CuGaOS (P2₁/c) by DFT-PBEsol => volume 16.7 Å³/atom
NaO₂Cl (C2/c) by DFT-PBEsol => volume 15.0 Å³/atom
AgAuSn₈ intermetallic (C222) by vdW-DF3-opt2 => volume 25.7 Å³/atom
hafnium nickel aluminum antimonide Hf₂Ni₂AlSb (I4̄2d) by DFT-r2SCAN => volume 17.9 Å³/atom
K4FeOsRu2O12 (R3m) by DFT-PBEsol (remark: doubtful) => volume 11.7 Å³/atom
alpha-CsReO₄ by DFT-r2SCAN => volume 21.5 Å³/atom
tin titanium niobium sulfide SnTiNb₂S₈ (C2) by r2SCAN+D3(BJ) => volume 20.7 Å³/atom
Ta₄NbMo intermetallic (Amm2) by DFT-PBEsol => volume 17.1 Å³/atom
MgYRh intermetallic (P6̄2m) by DFT-r2SCAN => volume 20.6 Å³/atom
NaTlO2 (I41/amd) by DFT-PBEsol => volume 13.5 Å³/atom
ordered WSi₁.₅Ge₀.₅ (Amm2) by DFT-PBEsol => volume 14.0 Å³/atom
magnesium cadmium zinc oxide MgCd₂ZnO₄ (Cmmm) by BLYP+D3 => volume 12.5 Å³/atom
Sr2SiGeH12 (R-3m) by revM06 => volume 10.3 Å³/atom
ZnAlSbTe (R3m) by PET-OMAD-S (machine-learned potential) => volume 28.6 Å³/atom
Ni3Al (Pmmn) by MACE-MPA-0 (machine-learned potential) => volume 11.4 Å³/atom
Zr₁₂C₆As₂PSe₃ (P6̄2m) by DFT-HSE06 => volume 16.1 Å³/atom
B1 HfC by MACE-MPA-0 (machine-learned potential) => volume 12.6 Å³/atom
hafnium titanium arsenide HfTiAs (I4/mmm) by r2SCAN+SOC => volume 17.2 Å³/atom
Zr3Te2Se (R32) by PET-OMAD-S (machine-learned potential) => volume 22.1 Å³/atom
KRbSnI6 (Pc) by DFT-PBEsol => volume 40.9 Å³/atom
MnAg₄Au₄Cu₂ intermetallic (Cm) by MACE-MPA-0 (machine-learned potential) => volume 16.7 Å³/atom
Ba₂CaNBi (P4/mmm) by GAM => volume 33.0 Å³/atom
niobium molybdenum fluoride NbMoF₆ (P4/mmm) by DFT-r2SCAN => volume 17.2 Å³/atom
W₆Ag intermetallic (R3̄) by DFT-r2SCAN => volume 16.0 Å³/atom
MgZn₂InGaO₆ (Pm) by DFT (LDA) => volume 11.6 Å³/atom
NiPt (C2/m) by SevenNet-l3i5 (machine-learned potential) => volume 13.4 Å³/atom
yttrium scandium aluminum nitride YSc₄AlN₆ (C2/m) by DFT-r2SCAN => volume 11.5 Å³/atom
MgLiCuSiSTe₃ (P1) by PET-OMAD-S+D3(BJ) (machine-learned potential) => volume 24.5 Å³/atom
gold mercury sulfide AuHgS (C2/m) by DFT-PBEsol => volume 23.7 Å³/atom
indium gallium aluminum antimonide InGaAlSb₃ (Amm2) by DFT-PBEsol => volume 24.2 Å³/atom
Cu3Si (Pm-3m) by DFT-PBEsol => volume 11.6 Å³/atom
Hf₆CN₅ (Cmmm) by PET-MAD-S 1.6 (machine-learned potential) => volume 11.8 Å³/atom